{"formula": "chalcopyrite copper aluminum diselenide", "case": "Na_Cu, 1 of 8 replaced", "xc": "DFT (PBEsol)", "theoretical maximum bandgap in the neighbourhood of the Fermi energy [eV]": 0.975, "theoretical electronic gap between occupied and empty levels [eV]": 0.975, "lab value": "undoped CuAlSe2 (I-42d): band gap 2.72 eV (298 K, direct)"}
{"formula": "monoclinic Cd7SSe2Te4", "sg": "Cm, No. 8", "case": "neutral V_Cd (site 4 of 7), 28-atom supercell", "xc": "SCAN0", "remark": "doubtful: the run may have ended in a false, metastable or unconverged electronic or spin state", "theoretical maximum bandgap in the neighbourhood of the Fermi energy [eV]": 1.554, "total spin moment ms of the cell [Bohr magnetons]": 0.499, "highest spin magnetic moment among all atomic sites [Bohr magnetons]": 0.168}
{"formula": "monoclinic Bi2SO6", "sg": "C2/c, No. 15", "xc": "PBEsol+D3", "theoretical maximum bandgap in the neighbourhood of the Fermi energy [eV]": 2.681, "theoretical electronic gap between occupied and empty levels [eV]": 2.681}
{"formula": "tetragonal CdSiP2 (cadmium silicon phosphide)", "sg": "I-42d, No. 122", "case": "Gd_Cd, 1 of 8 replaced", "xc": "HSE12", "theoretical maximum bandgap in the neighbourhood of the Fermi energy [eV]": 1.860, "theoretical electronic gap between occupied and empty levels [eV]": 0.000, "lab value": "undoped CdSiP2 (I-42d): band gap 2.2 eV"}